PBE0-D3(BJ)//ωB97X-D3(BJ) predicts that the reactant complex of the gas-phase silylation CoCl2 + SiH2Cl2 → Co(SiHCl2)Cl + HCl (quartet) (remark: not checked against measurements) has a relative enthalpy at 298 K (vs. separated reactants) of -40.7 kJ mol⁻¹. r2SCAN-D4//ωB97X-D3(BJ) gives the product complex of the gas-phase silylation Ta((CH3)3CN)(N(CH3)2)3 + SiH2Cl2 → Ta((CH3)3CN)(N(CH3)2)2(SiHCl2) + HN(CH3)2 (S = 0) (remark: not checked against measurements) a relative enthalpy at 298 K (vs. separated reactants) of -22.7 kJ mol⁻¹. ωB97M-V//ωB97X-D3(BJ) predicts that an intermediate of the gas-phase ligand exchange ScBr3 + In(CH3)3 → Sc(CH3)Br2 + In(CH3)2Br (singlet, with both the old and the new bonds) (remark: not checked against measurements) has a relative enthalpy at 298 K (vs. separated reactants) of -132.7 kJ mol⁻¹. r2SCAN-D4//ωB97X-D3(BJ) predicts that the product complex of the gas-phase ligand exchange Mo(CH2CHCH2)Cp(CO)2 + TiCl4 → MoCpCl(CO)2 + Ti(CH2CHCH2)Cl3 (S = 0) (remark: not checked against measurements) has a relative enthalpy at 298 K (vs. separated reactants) of 58.0 kJ mol⁻¹. ωB97M-V//ωB97X-D3(BJ) gives the entrance-channel complex of the gas-phase Ga(C₂H₅)₃ + SiH₃N(CH₃)₂ → Ga(N(CH₃)₂)(C₂H₅)₂ + SiH₃CH₂CH₃ exchange reaction (S = 0) (remark: not checked against measurements) a relative enthalpy at 298 K (vs. separated reactants) of -68.8 kJ mol⁻¹. r2SCAN-D4//ωB97X-D3(BJ) (ωB97X-V for some structures) predicts that the reactant complex of the gas-phase reaction Mo(N(CH3)2)4 + cyclo[NHSiH2NHSiH2] → Mo(cyclo[NSiH2NHSiH2])(N(CH3)2)3 + HN(CH3)2 (singlet; second reactant: a molecular model of a silazane ring of two Si; surface modeled: silicon nitride) (remark: not checked against measurements; a structure keeps a stray imaginary mode) has a relative enthalpy at 298 K (vs. separated reactants) of -32.9 kJ mol⁻¹. r2SCAN-D4//ωB97X-D3(BJ) predicts that an intermediate of the gas-phase ligand exchange CoCp2 + Al(CH3)3 → Co(CH3)Cp + Al(CH3)2Cp (doublet (S = 1/2), with the breaking bond not yet broken and the forming bond already formed) (remark: not checked against measurements) has a relative enthalpy at 298 K (vs. separated reactants) of 13.5 kJ mol⁻¹. PBE0-D3(BJ)//ωB97X-D3(BJ) predicts that the product complex of the gas-phase abstraction Ru(MeCp)2 + O → Ru(cyclo[C(CH2)CHCHCHCH])(MeCp) + OH (triplet) (remark: not checked against measurements) has a relative enthalpy at 298 K (vs. separated reactants) of -113.8 kJ mol⁻¹. PW6B95-D3(BJ)//ωB97X-D3(BJ) gives the product complex of the gas-phase ligand exchange YCp3 + AlCl3 → YCp2Cl + AlCpCl2 (S = 0) (remark: not checked against measurements) a relative enthalpy at 298 K (vs. separated reactants) of -142.9 kJ mol⁻¹. r2SCAN-D4//ωB97X-D3(BJ) gives the reactant complex of the gas-phase abstraction Cu(P(CH3)3)(acac) + O → Cu(P(CH2)(CH3)2)(acac) + OH (triplet; acac: acetylacetonate) (remark: not checked against measurements) a relative enthalpy at 298 K (vs. separated reactants) of -200.7 kJ mol⁻¹. r2SCAN-D4//ωB97X-D3(BJ) predicts that an intermediate structure in the gas-phase conversion of Pt(CH₃)₂ and SiHCl₃ into PtH(SiCl₃)(CH₃)₂ by oxidative addition (singlet spin state, old bonds retained alongside the new) (remark: not checked against measurements) has a relative enthalpy at 298 K (vs. separated reactants) of -112.4 kJ mol⁻¹. ωB97M-V//ωB97X-D3(BJ) predicts that the reactant complex of the gas-phase ligand exchange TiHCpCl2 + BH3 → TiH2CpCl + BH2Cl (S = 0) (remark: not checked against measurements) has a relative enthalpy at 298 K (vs. separated reactants) of -145.3 kJ mol⁻¹. r2SCAN-D4//ωB97X-D3(BJ) predicts that the reactant complex of the gas-phase oxidative addition IrCp + HI → IrHCpI (triplet state) (remark: not checked against measurements; strong spin-orbit coupling is left out) has a relative enthalpy at 298 K (vs. separated reactants) of -130.8 kJ mol⁻¹. PW6B95-D3(BJ)//ωB97X-D3(BJ) predicts that the pre-reactive complex for the protonolysis reaction Ti(NH₂)I₃ + NH₃ → Ti(NH₂)₂I₂ + HI in the gas phase (S = 0) (remark: not checked against measurements) has a relative enthalpy at 298 K (vs. separated reactants) of -67.2 kJ mol⁻¹. PBE0-D3(BJ)//ωB97X-D3(BJ) gives the entrance-channel complex of the gas-phase Ti(CH₃)Cl₃ + SiH₃N(CH₃)₂ → Ti(N(CH₃)₂)(CH₃)Cl₂ + SiH₃Cl exchange reaction (S = 0) (remark: not checked against measurements) a relative enthalpy at 298 K (vs. separated reactants) of -39.0 kJ mol⁻¹. PW6B95-D3(BJ)//ωB97X-D3(BJ) predicts that the reactant complex of the gas-phase abstraction Nb((CH3)3CN)(N(CH3)2)3 + CH3 → Nb(CH3C(CH2)(CH3)N)(N(CH3)2)3 + CH4 (S = 1/2) (remark: not checked against measurements) has a relative enthalpy at 298 K (vs. separated reactants) of -4.8 kJ mol⁻¹.